Relaxed structures from a DFT study of these cases:
- an O vacancy with added 2 H near the interface of amorphous La2O3 on amorphous HfO2
- an O vacancy near the interface of amorphous La2O3 on amorphous HfO2

They can include metastable forms and reference structures, such as a clean host or a free molecule. Learned potentials proposed many of the starting structures, and made any amorphous part.

A periodic cell (H2Hf40La36O133), relaxed in r2SCAN:
211
Lattice="11 0 0 0 11 0 0 0 24.8596" pbc="T T T"
La 1.931 9.224 0.087
La 1.225 4.791 0.263
O 4.42 6.177 0.322
O 8.268 2.207 0.362
Hf 9.657 7.155 0.369
O 0.574 7.394 0.898
La 7.601 10.582 0.901
O 0.677 10.887 0.877
La 4.412 1.96 1.103
O 8.843 8.571 1.447
O 0.346 3.102 1.491
La 7.545 4.362 1.506
O 5.891 8.564 1.611
O 9.457 5.665 1.735
O 2.875 8.684 2.056
O 6.058 0.613 2.294
O 4.033 3.795 2.445
La 4.134 6.033 2.908
La 0.839 0.811 2.982
O 3.304 0.882 3.089
O 6.459 5.75 3.114
La 4.591 9.81 3.242
La 7.758 7.744 3.441
La 0.916 7.986 3.4
O 9.602 0.178 3.522
O 8.174 3.425 3.543
La 10.635 4.306 3.607
O 1.665 5.849 3.671
La 7.614 1.172 4.078
O 1.055 2.648 4.487
La 3.563 2.779 4.537
O 9.815 7.868 4.464
O 6.682 9.477 4.54
O 1.258 10.084 4.55
O 4.014 8.077 4.898
O 4.37 4.913 5.135
O 5.837 2.197 5.347
La 6.729 4.468 5.324
La 10.012 10.105 5.736
O 10.005 4.394 5.821
O 7.412 6.652 5.839
O 8.621 0.95 6.301
La 2.769 10.53 6.333
La 2.732 6.414 6.359
O 0.786 7.691 6.444
La 9.694 6.592 6.603
La 5.77 8.212 6.557
O 2.874 1.94 6.761
La 0.507 2.701 6.809
O 5.209 10.417 7.202
O 0.696 10.861 7.313
La 6.684 1.189 7.506
O 1.693 4.594 7.582
O 9.182 8.826 7.589
O 3.218 8.651 7.801
O 6.588 3.546 7.869
O 4.391 5.818 7.944
La 4.03 3.528 8.172
La 0.829 8.753 8.541
O 9.608 6.212 9.001
O 0.485 2.445 9.166
O 6.066 8.006 9.153
O 4.529 1.368 9.461
La 7.763 4.807 9.525
La 4.565 9.833 9.474
O 7.553 0.05 9.589
La 8.284 8.735 9.656
La 0.615 4.921 9.876
La 9.855 0.978 9.993
O 1.785 6.993 10.003
O 2.283 10.197 9.988
La 4.066 6.435 10.108
La 2.224 1.42 10.326
O 2.864 3.902 10.327
O 10.393 9.649 10.317
O 9.141 3.279 10.429
O 5.811 4.356 10.802
H 7.842 0.373 11.131
La 5.848 1.926 11.406
O 3.978 8.417 11.599
La 1.356 8.842 11.776
O 8.166 0.964 11.902
O 8.027 5.473 12.011
O 0.068 1.326 12.076
O 3.619 1.381 12.265
O 0.802 4.676 12.365
O 10.752 7.17 12.354
O 7.63 9.418 12.354
O 4.208 5.698 12.551
Hf 6.185 4.946 12.709
La 9.496 3.345 12.755
La 2.923 3.647 12.851
La 8.577 7.515 13.127
Hf 4.188 7.585 13.399
O 1.904 10.566 13.369
O 5.905 0.675 13.55
O 2.168 7.477 13.625
Hf 7.931 10.895 13.65
O 6.184 7.084 13.684
Hf 0.68 6.174 13.78
Hf 3.753 0.315 14.01
Hf 0.282 0.59 14
O 9.774 9.88 14.147
O 9.43 1.507 14.35
O 4.333 9.39 14.447
O 1.251 2.276 14.549
O 10.551 4.558 14.709
Hf 6.143 2.412 14.817
O 5.724 4.583 14.824
O 2.415 4.963 14.878
O 4.066 2.083 14.955
O 7.865 5.849 15.021
O 10.262 7.219 15.016
H 6.663 4.902 15.074
O 7.576 8.963 15.449
O 4.406 7.043 15.544
O 7.432 0.748 15.605
Hf 6.476 7.152 15.793
Hf 1.076 3.683 15.936
O 2.703 10.904 15.938
O 8.078 3.329 16.022
O 10.943 0.142 16.141
Hf 9.661 8.914 16.053
Hf 4.073 4.879 16.209
Hf 9.417 5.424 16.216
Hf 3.904 9.119 16.448
O 5.092 0.083 16.454
Hf 9.218 1.472 16.536
O 5.352 3.034 16.865
O 2.828 3.42 16.909
O 0.429 5.659 16.877
O 10.629 2.921 17.147
O 8.748 7.217 17.106
Hf 6.795 10.308 17.055
Hf 3.73 1.544 17.189
O 2.201 8.376 17.22
O 5.908 5.605 17.289
O 5.715 8.492 17.251
O 8.802 10.476 17.4
Hf 1.39 10.398 17.52
O 3.33 6.002 17.673
O 10.813 9.005 17.694
Hf 7.075 3.617 17.802
O 1.796 1.388 18.064
O 7.899 1.795 18.149
O 8.694 4.891 18.075
Hf 1.404 6.613 18.326
O 3.455 10.346 18.268
O 1.386 4.545 19.034
Hf 4.835 6.269 19.018
O 6.209 10.364 18.996
O 4.562 1.711 19.149
O 10.107 1.062 19.24
Hf 0.533 2.662 19.173
Hf 8.846 6.547 19.197
O 8.432 8.537 19.226
Hf 9.824 10.031 19.322
O 0.913 10.278 19.549
O 10.824 6.994 19.632
O 6.825 6.543 19.714
O 6.988 3.397 19.816
O 4.419 4.581 19.874
Hf 4.43 10.812 19.955
O 2.698 6.666 20.105
O 4.759 7.987 20.099
Hf 6.665 8.676 20.183
Hf 8.418 1.875 20.349
O 9.895 3.361 20.294
O 1.688 2.638 20.842
Hf 5.236 2.858 20.796
Hf 2.403 4.699 20.847
O 8.418 10.75 20.782
O 10.308 9.143 21.248
O 3.131 9.678 21.182
O 9.05 5.904 21.301
O 5.71 9.996 21.425
O 0.619 5.259 21.512
Hf 1.197 9.974 21.469
O 6.69 1.705 21.647
O 4.099 1.087 21.666
O 7.548 7.987 21.834
Hf 3.583 7.671 21.865
O 3.706 3.526 22.046
Hf 10.785 7.064 21.95
Hf 10.087 4.071 22.256
O 6.102 4.268 22.282
O 9.085 2.216 22.391
O 1.511 8.151 22.432
Hf 7.331 5.975 22.494
Hf 8.562 9.606 22.545
O 2.952 5.868 22.628
O 1.064 0.471 22.685
O 5.349 6.708 22.694
Hf 2.465 2.038 22.831
Hf 4.973 10.732 23.141
O 0.644 3.178 23.348
O 8.38 4.417 23.402
O 9.712 8.141 23.404
Hf 7.251 2.594 23.485
Hf 4.504 4.794 23.622
O 10.583 5.789 23.672
O 4.089 8.839 23.667
O 6.673 9.465 23.857
O 9.061 10.802 23.959
O 3.337 0.597 24.131
O 6.043 1.011 24.208
O 3.074 3.418 24.405
O 7.405 6.654 24.443
La 10.471 1.502 24.584
O 5.864 3.659 24.743
Hf 5.673 7.766 24.668

A periodic cell (H2Hf40La36O133), relaxed in r2SCAN:
211
Lattice="11 0 0 0 11 0 0 0 24.8596" pbc="T T T"
La 1.96 9.187 0.087
La 1.226 4.752 0.282
O 4.429 6.163 0.323
O 8.272 2.181 0.364
Hf 9.667 7.133 0.356
O 0.59 7.368 0.883
La 7.603 10.555 0.892
O 0.697 10.847 0.871
La 4.407 1.934 1.095
O 0.331 3.065 1.51
La 7.586 4.335 1.471
O 8.866 8.549 1.451
O 5.918 8.542 1.608
O 9.473 5.661 1.752
O 2.908 8.596 2.054
O 6.048 0.58 2.287
O 3.926 3.762 2.426
La 4.112 5.989 2.881
La 0.828 0.758 2.975
O 3.297 0.826 3.112
O 6.441 5.696 3.093
La 4.599 9.762 3.238
La 7.757 7.689 3.408
La 0.891 7.923 3.351
O 9.586 0.137 3.504
O 8.169 3.396 3.535
La 10.63 4.239 3.645
O 1.639 5.796 3.693
La 7.614 1.145 4.047
O 1.022 2.574 4.517
La 3.511 2.74 4.533
O 9.805 7.799 4.461
O 6.697 9.418 4.533
O 1.228 9.993 4.49
O 4.004 8.069 4.944
O 4.348 4.881 5.099
O 5.822 2.143 5.341
La 6.69 4.434 5.275
La 9.977 10.037 5.701
O 7.408 6.571 5.839
O 9.989 4.304 5.873
O 8.573 0.883 6.285
La 2.763 10.436 6.267
La 2.742 6.36 6.365
O 0.786 7.626 6.472
La 9.708 6.528 6.567
La 5.807 8.181 6.561
O 2.855 1.854 6.729
La 0.484 2.559 6.865
O 5.167 10.381 7.173
O 0.687 10.78 7.205
La 6.617 1.145 7.43
O 9.069 8.761 7.532
O 1.678 4.482 7.622
O 3.209 8.592 7.826
O 6.549 3.438 7.895
O 4.383 5.724 7.947
La 3.939 3.428 8.203
La 0.855 8.742 8.529
O 9.553 6.288 8.991
O 6.086 7.962 9.119
O 0.445 2.259 9.244
La 7.739 4.759 9.392
O 4.512 1.342 9.511
La 4.559 9.844 9.474
La 8.371 8.419 9.612
O 7.339 10.899 9.691
La 0.62 4.85 9.903
O 1.754 6.98 10.024
O 2.258 10.193 9.994
La 4.074 6.436 10.085
La 9.737 0.925 10.221
O 10.345 9.618 10.297
O 2.895 3.891 10.356
La 2.196 1.386 10.519
O 9.328 3.565 10.477
H 7.341 10.652 10.649
O 6.013 4.453 10.908
La 5.92 2.069 11.431
H 9.007 5.944 11.603
O 3.969 8.449 11.556
O 8.043 6.022 11.707
La 1.329 8.844 11.757
O 8.255 1.409 12.026
O 0.067 1.239 12.154
O 7.672 9.749 12.244
O 3.691 1.481 12.329
O 10.627 7.131 12.341
O 0.848 4.68 12.379
O 4.301 5.764 12.496
La 9.648 3.306 12.837
La 3.077 3.763 12.949
Hf 6.304 5.107 12.863
La 8.573 7.908 13.242
O 1.977 10.618 13.317
Hf 4.179 7.639 13.364
O 2.148 7.489 13.549
Hf 7.999 0.219 13.585
O 5.978 0.852 13.565
O 6.195 7.222 13.639
Hf 0.649 6.199 13.776
Hf 3.832 0.374 14.033
Hf 0.379 0.566 14.119
O 9.769 9.964 14.149
O 4.353 9.428 14.411
O 9.541 1.575 14.475
O 1.257 2.323 14.567
O 10.555 4.611 14.723
O 5.477 4.67 14.75
Hf 6.164 2.633 14.838
O 7.934 5.953 14.837
O 2.352 5.046 14.909
O 4.088 2.133 14.982
O 10.329 7.331 15.034
O 4.377 7.081 15.5
O 7.611 8.921 15.491
O 7.461 0.816 15.629
Hf 6.464 7.073 15.748
O 2.68 10.942 15.916
O 8.071 3.414 16.043
Hf 1.069 3.737 15.961
Hf 9.69 8.961 16.108
O 10.947 0.068 16.191
Hf 4.075 4.917 16.192
Hf 9.349 5.449 16.176
O 5.075 0.073 16.408
Hf 3.91 9.11 16.41
Hf 9.224 1.483 16.62
O 5.353 3.09 16.881
O 2.825 3.44 16.898
O 0.367 5.672 16.914
Hf 6.791 10.292 16.986
O 8.755 7.21 17.111
Hf 3.739 1.573 17.167
O 10.652 2.915 17.167
O 2.183 8.398 17.177
O 5.708 8.474 17.197
O 5.911 5.633 17.291
O 8.782 10.483 17.435
Hf 1.422 10.385 17.559
O 3.327 6.074 17.685
Hf 7.066 3.67 17.826
O 10.824 8.992 17.767
O 1.833 1.391 18.079
O 8.705 4.9 18.077
O 7.886 1.845 18.178
Hf 1.396 6.619 18.316
O 3.474 10.32 18.256
O 1.402 4.546 19.033
Hf 4.835 6.284 19.014
O 6.219 10.337 18.952
O 4.59 1.706 19.134
O 10.099 1.079 19.176
Hf 0.554 2.66 19.172
Hf 8.868 6.545 19.196
O 8.464 8.535 19.245
Hf 9.832 10.047 19.343
O 0.924 10.327 19.581
O 6.84 6.548 19.702
O 10.842 6.982 19.67
O 6.999 3.436 19.845
O 4.425 4.585 19.866
Hf 4.452 10.806 19.933
O 2.695 6.673 20.129
O 4.77 7.99 20.104
Hf 6.681 8.672 20.165
Hf 8.421 1.893 20.339
O 9.915 3.347 20.309
O 1.701 2.636 20.849
Hf 5.241 2.859 20.785
Hf 2.414 4.7 20.848
O 8.441 10.771 20.79
O 3.154 9.677 21.192
O 9.059 5.888 21.312
O 10.326 9.145 21.259
O 5.743 10.008 21.405
O 0.63 5.24 21.527
Hf 1.218 9.97 21.486
O 6.698 1.708 21.635
O 4.108 1.083 21.654
O 7.55 7.98 21.83
Hf 10.801 7.05 21.945
Hf 3.589 7.658 21.862
O 3.718 3.524 22.042
Hf 10.094 4.061 22.273
O 6.112 4.255 22.301
O 9.087 2.21 22.404
O 1.524 8.143 22.447
Hf 7.342 5.966 22.495
Hf 8.572 9.592 22.535
O 2.963 5.858 22.64
O 1.071 0.468 22.693
O 5.361 6.695 22.697
Hf 2.476 2.031 22.823
Hf 4.98 10.719 23.123
O 0.647 3.16 23.364
O 8.383 4.407 23.426
O 9.713 8.117 23.396
Hf 7.253 2.58 23.477
Hf 4.511 4.78 23.624
O 10.593 5.766 23.683
O 4.104 8.828 23.665
O 6.678 9.45 23.852
O 9.073 10.772 23.963
O 3.348 0.582 24.125
O 6.049 0.996 24.195
O 3.08 3.397 24.399
O 7.419 6.643 24.448
La 10.479 1.471 24.578
Hf 5.681 7.751 24.662
O 5.863 3.638 24.762

A periodic cell (H2Hf40La36O133), relaxed in r2SCAN:
211
Lattice="11 0 0 0 11 0 0 0 24.8596" pbc="T T T"
La 1.982 9.175 0.106
La 1.245 4.725 0.313
O 4.438 6.167 0.315
O 8.281 2.183 0.377
Hf 9.695 7.132 0.37
O 0.608 7.368 0.906
La 7.624 10.557 0.917
O 0.73 10.848 0.868
La 4.392 1.947 1.106
O 0.332 3.054 1.517
La 7.599 4.367 1.457
O 8.866 8.537 1.452
O 5.919 8.557 1.609
O 9.502 5.656 1.754
O 2.918 8.573 2.072
O 6.026 0.583 2.271
O 3.795 3.798 2.395
La 4.086 6.009 2.873
La 0.793 0.793 2.964
O 3.273 0.847 3.111
O 6.415 5.711 3.074
La 4.585 9.788 3.243
O 9.523 0.14 3.388
La 7.731 7.705 3.412
La 0.88 7.949 3.385
O 8.183 3.453 3.529
La 10.611 4.273 3.677
O 1.619 5.831 3.787
La 7.602 1.216 3.998
O 0.974 2.583 4.537
La 3.475 2.768 4.534
O 9.773 7.841 4.461
O 6.635 9.396 4.538
O 1.178 10.035 4.486
O 3.908 8.129 4.967
O 4.323 4.919 5.075
O 5.777 2.204 5.257
La 6.659 4.454 5.28
La 9.938 10.085 5.674
O 9.978 4.353 5.893
O 7.364 6.602 5.867
O 8.567 0.942 6.178
La 2.665 6.352 6.347
La 2.712 10.441 6.265
O 0.762 7.672 6.461
La 5.709 8.176 6.548
La 9.663 6.586 6.588
O 2.819 1.885 6.746
La 0.441 2.59 6.887
O 5.114 10.392 7.15
O 0.648 10.826 7.202
La 6.634 1.139 7.408
O 1.65 4.512 7.646
O 9.137 8.847 7.555
O 6.572 3.482 7.843
O 4.383 5.734 7.938
O 3.167 8.589 7.864
La 3.902 3.437 8.221
La 0.748 8.795 8.531
O 9.493 6.294 8.964
O 6.014 7.984 9.132
O 0.307 2.334 9.281
La 7.618 4.886 9.312
O 7.493 0.122 9.449
La 4.479 9.887 9.434
O 4.482 1.347 9.499
La 8.202 8.756 9.608
La 0.492 4.919 9.926
La 3.956 6.51 10.017
O 1.688 7.031 10.025
O 2.201 10.238 9.985
La 9.608 0.922 10.241
O 10.312 9.671 10.334
O 2.848 3.875 10.359
La 2.091 1.42 10.516
O 9.278 3.848 10.648
O 6.047 4.247 10.924
La 5.938 1.892 11.348
H 8.669 5.219 11.495
O 3.948 8.48 11.55
La 1.327 8.857 11.774
O 8.004 5.85 11.883
O 8.259 1.424 12.13
O 0.106 1.249 12.208
O 3.695 1.436 12.304
O 7.744 9.658 12.322
O 0.892 4.655 12.412
O 4.335 5.761 12.417
O 10.746 7.137 12.377
Hf 6.247 5.056 12.825
La 9.833 3.243 12.901
La 3.088 3.723 12.902
La 8.659 7.784 13.212
Hf 4.219 7.644 13.337
O 2.002 10.587 13.346
H 7.354 3.454 13.422
Hf 8.037 0.131 13.616
O 6.004 0.805 13.576
O 6.218 7.152 13.621
O 2.213 7.482 13.571
Hf 0.722 6.191 13.815
Hf 3.854 0.343 14.021
Hf 0.415 0.52 14.175
O 9.84 9.917 14.178
O 4.402 9.406 14.405
O 9.575 1.52 14.529
O 1.27 2.314 14.574
O 10.599 4.596 14.748
O 5.522 4.631 14.751
Hf 6.175 2.577 14.857
O 2.405 5.008 14.892
O 7.973 5.939 14.913
O 4.116 2.097 14.974
O 10.375 7.292 15.053
O 4.4 7.053 15.479
O 7.647 8.876 15.503
O 7.48 0.776 15.643
Hf 6.482 7.047 15.734
O 2.703 10.917 15.915
Hf 1.111 3.715 15.986
O 8.09 3.369 16.057
Hf 9.725 8.924 16.124
O 10.984 0.057 16.234
Hf 4.103 4.902 16.183
Hf 9.403 5.434 16.21
O 5.1 0.041 16.415
Hf 3.933 9.09 16.405
Hf 9.25 1.457 16.656
O 5.393 3.037 16.861
O 2.876 3.422 16.902
O 0.435 5.651 16.911
Hf 6.817 10.254 16.995
Hf 3.768 1.541 17.178
O 10.673 2.913 17.173
O 8.849 7.196 17.155
O 2.216 8.38 17.19
O 5.722 8.441 17.196
O 5.931 5.602 17.288
O 8.806 10.447 17.442
Hf 1.452 10.367 17.582
O 3.354 6.054 17.676
Hf 7.09 3.652 17.832
O 10.863 8.975 17.79
O 1.86 1.384 18.077
O 8.729 4.879 18.094
O 7.886 1.821 18.195
Hf 1.429 6.614 18.328
O 3.502 10.312 18.259
O 1.425 4.525 19.035
Hf 4.855 6.27 19.013
O 6.243 10.308 18.958
O 10.108 1.072 19.142
O 4.62 1.688 19.137
Hf 0.576 2.645 19.182
Hf 8.897 6.529 19.215
O 8.489 8.52 19.269
Hf 9.852 10.037 19.352
O 0.942 10.341 19.599
O 6.859 6.536 19.698
O 10.871 6.962 19.682
O 7.022 3.429 19.852
O 4.449 4.568 19.86
Hf 4.479 10.789 19.944
O 2.722 6.657 20.12
O 4.789 7.976 20.106
Hf 6.701 8.649 20.177
Hf 8.439 1.883 20.349
O 9.942 3.324 20.324
Hf 5.263 2.847 20.792
Hf 2.437 4.686 20.849
O 8.478 10.77 20.805
O 1.724 2.619 20.855
O 3.17 9.663 21.185
O 9.081 5.872 21.328
O 10.35 9.129 21.265
O 5.765 9.992 21.413
O 0.653 5.222 21.533
Hf 1.237 9.958 21.499
O 6.717 1.696 21.641
O 4.13 1.069 21.657
O 7.575 7.964 21.842
Hf 3.615 7.651 21.868
O 3.741 3.512 22.041
Hf 10.829 7.036 21.96
Hf 10.114 4.053 22.289
O 6.134 4.245 22.31
O 9.098 2.207 22.418
Hf 7.364 5.955 22.513
O 1.549 8.13 22.456
Hf 8.591 9.581 22.55
O 2.988 5.85 22.627
O 1.089 0.459 22.701
O 5.383 6.689 22.7
Hf 2.494 2.021 22.826
Hf 5.005 10.717 23.133
O 0.662 3.146 23.373
O 8.404 4.402 23.449
O 9.737 8.109 23.405
Hf 7.266 2.574 23.492
Hf 4.526 4.777 23.626
O 10.621 5.759 23.693
O 4.124 8.825 23.666
O 6.702 9.447 23.857
O 9.087 10.763 23.976
O 3.371 0.581 24.13
O 6.066 0.997 24.203
O 3.091 3.392 24.389
O 7.431 6.633 24.464
La 10.488 1.462 24.584
Hf 5.7 7.753 24.67
O 5.868 3.638 24.774

A periodic cell (H2Hf40La36O133, charge +4), relaxed in HSE06:
211
Lattice="11 0 0 0 11 0 0 0 24.8596" pbc="T T T"
La 1.933 9.241 0.045
O 8.264 2.256 0.35
O 4.435 6.237 0.299
Hf 9.596 7.168 0.277
La 1.096 4.805 0.416
O 0.506 7.5 0.788
La 7.603 10.635 0.937
O 0.742 10.909 0.905
La 4.561 2.091 1.011
La 7.58 4.413 1.39
O 8.826 8.559 1.44
O 5.907 8.618 1.547
O 0.27 2.981 1.552
O 9.541 5.636 1.635
O 2.819 8.555 2.018
O 5.902 0.603 2.31
O 4.511 3.728 2.704
La 3.996 6.133 2.687
O 1.582 5.604 2.911
O 6.412 5.872 2.946
La 0.616 0.734 2.991
La 0.711 7.83 3.161
La 4.519 9.725 3.155
La 7.698 7.777 3.335
O 9.287 0.224 3.359
O 8.08 3.506 3.518
La 10.572 4.183 3.586
O 3.109 0.531 3.782
La 7.41 1.287 4.102
O 9.72 7.725 4.419
O 0.83 9.868 4.399
O 0.985 2.536 4.514
La 3.41 2.749 4.493
O 4.046 7.723 4.614
O 6.529 9.462 4.578
La 6.435 4.595 4.904
O 4.091 4.754 5.579
La 9.73 10.045 5.599
O 5.767 2.382 5.692
O 10.312 4.443 5.848
O 7.297 6.548 5.765
La 2.389 10.635 5.977
O 8.347 0.826 6.178
La 5.725 8.152 6.325
La 2.719 6.531 6.563
La 9.589 6.51 6.588
O 0.709 7.537 6.588
O 2.849 1.953 6.752
La 0.6 2.754 6.91
O 0.444 10.969 7.042
O 3.342 8.938 7.347
La 6.625 1.075 7.609
O 9.262 8.776 7.609
La 4.225 3.656 7.783
O 1.903 4.626 7.885
O 6.197 9.667 8.025
O 4.54 6.115 8.111
La 0.558 8.945 8.447
O 6.397 3.177 8.843
O 9.545 5.92 8.931
O 0.606 2.457 9.277
O 4.542 0.853 9.439
La 4.259 9.594 9.358
La 8.053 9.14 9.515
O 7.737 0.479 9.602
La 0.419 4.989 9.845
La 7.716 4.853 9.931
O 1.774 7.22 9.879
O 2.079 10.277 9.91
La 3.857 6.333 10.231
La 9.865 1.125 10.268
La 2.391 1.458 10.324
O 6.424 7.259 10.313
O 10.24 9.646 10.31
O 3.615 3.834 10.396
O 9.5 3.584 10.602
H 4.538 3.807 10.749
La 6.116 1.636 11.122
H 6.288 7.633 11.192
O 3.953 8.465 11.572
O 6.02 3.87 11.707
La 1.302 8.907 11.727
O 0.167 1.35 12.204
O 8.286 1.527 12.199
O 7.707 9.677 12.232
O 3.755 1.461 12.287
O 1.174 4.702 12.35
O 8.149 5.477 12.276
O 10.839 7.107 12.297
O 4.434 5.809 12.593
La 9.793 3.367 12.872
La 8.724 7.759 13.012
La 3.22 3.64 13.098
Hf 6.375 5.236 13.175
Hf 4.236 7.698 13.398
O 1.994 10.592 13.353
Hf 8.086 0.109 13.559
O 6.02 0.861 13.615
O 6.315 7.289 13.639
O 2.238 7.568 13.605
Hf 0.829 6.178 13.734
Hf 3.8 0.294 13.986
O 9.858 9.958 14.046
Hf 0.403 0.627 14.105
O 9.615 1.605 14.522
O 4.479 9.431 14.504
O 1.312 2.375 14.578
O 5.443 4.09 14.574
O 10.628 4.683 14.687
O 2.469 5.017 14.906
O 3.999 1.986 15.027
O 7.78 5.752 14.96
O 10.283 7.324 14.968
Hf 6.115 2.091 15.31
O 7.668 8.981 15.43
O 4.539 6.978 15.468
O 7.622 0.602 15.587
Hf 6.62 7.213 15.81
O 7.86 3.107 15.995
Hf 1.104 3.77 15.999
Hf 9.719 9.048 16.025
O 2.805 10.825 15.958
Hf 9.471 5.667 16.112
O 10.985 0.006 16.156
Hf 4.184 4.869 16.211
O 5.346 0.487 16.522
Hf 3.872 9.029 16.462
Hf 9.273 1.469 16.646
O 2.853 3.455 16.919
O 0.428 5.691 16.874
O 5.317 3.105 17.005
O 8.668 7.301 17.031
Hf 6.846 10.3 17.079
O 10.675 2.905 17.151
O 2.189 8.325 17.199
O 5.725 8.549 17.194
Hf 3.679 1.574 17.259
O 5.955 5.614 17.28
O 8.82 10.457 17.456
Hf 1.424 10.341 17.564
O 3.387 6.037 17.652
O 10.825 8.983 17.716
Hf 7.118 3.718 17.835
O 8.753 4.947 17.933
O 1.789 1.351 18.063
O 7.899 1.834 18.175
O 3.549 10.301 18.206
Hf 1.441 6.576 18.358
O 1.405 4.533 19.019
Hf 4.842 6.243 19.039
O 6.245 10.339 19.006
O 10.104 1.057 19.173
O 4.522 1.692 19.187
Hf 0.532 2.651 19.198
Hf 8.875 6.524 19.209
O 8.464 8.496 19.251
Hf 9.845 10.007 19.342
O 10.841 6.981 19.625
O 0.93 10.294 19.555
O 6.848 6.512 19.729
O 6.984 3.416 19.815
O 4.402 4.556 19.884
Hf 4.456 10.792 19.962
O 2.727 6.655 20.086
O 4.788 7.974 20.081
Hf 6.688 8.661 20.198
Hf 8.417 1.866 20.335
O 9.898 3.346 20.285
Hf 5.227 2.855 20.807
O 8.445 10.756 20.783
O 1.678 2.644 20.866
Hf 2.414 4.688 20.856
O 3.128 9.661 21.112
O 10.341 9.161 21.249
O 9.065 5.91 21.267
O 5.71 9.986 21.426
O 0.627 5.254 21.499
Hf 1.218 9.987 21.48
O 6.697 1.705 21.635
O 4.103 1.073 21.681
Hf 3.601 7.699 21.841
O 7.564 8 21.85
Hf 10.809 7.067 21.94
O 3.699 3.513 22.085
Hf 10.118 4.07 22.261
O 6.088 4.278 22.269
O 9.094 2.218 22.389
Hf 7.333 5.972 22.44
O 1.534 8.169 22.425
O 2.981 5.889 22.57
Hf 8.569 9.632 22.559
O 1.119 0.452 22.741
O 5.364 6.737 22.684
Hf 2.454 2.063 22.887
Hf 5 10.783 23.142
Hf 7.28 2.619 23.444
O 0.64 3.166 23.387
O 8.381 4.434 23.367
O 9.722 8.157 23.359
Hf 4.473 4.844 23.599
O 10.575 5.797 23.643
O 4.105 8.891 23.639
O 6.704 9.519 23.848
O 9.075 10.785 24.012
O 3.402 0.683 24.18
O 6.079 1.054 24.224
O 7.429 6.662 24.409
O 3.066 3.525 24.494
La 10.471 1.49 24.582
Hf 5.711 7.818 24.601
O 5.868 3.697 24.715
